We ran DD-RSH-CAM on interstitial B in zinc-blende CdS (F-43m) and found that its d<sub>min</sub>(B–S), q = +3 is 1.83 Å, its d<sub>min</sub>(B–S), q = +1 is 1.66 Å and its d<sub>min</sub>(B–S), q = 0 is 1.71 Å.